Q: What does PET-OMAD-S (machine-learned potential) give for Al2 Ir3 Ta1 (P4/mmm)?
A: The softest optical mode frequency at q = 0 (negative if unstable) is 83.81 cm⁻¹.

Task: estimate the DFT-PBEsol result for ordered Mg$_{0.5}$Zn$_{0.5}$S$_{0.5}$Se$_{0.5}$ (Pm) (+1.6% biaxial strain in the (001) plane, other dimensions held).
Answer: softest optical mode frequency at q = 0 (negative if unstable) 63.69 cm⁻¹, mean high-frequency relative permittivity 5.516 and long-wavelength index of refraction (isotropic average) 2.349

Q: What does vdW-DF2 give for Ta1 Ti1 W2 (Fm$\bar{3}$m)?
A: The softest optical mode frequency at q = 0 (negative if unstable) is 128.9 cm⁻¹.

Q: What does PET-OMAD-S (machine-learned potential) give for Nb3Se (Pm-3n)?
A: The softest optical mode frequency at q = 0 (negative if unstable) is 111.9 cm⁻¹.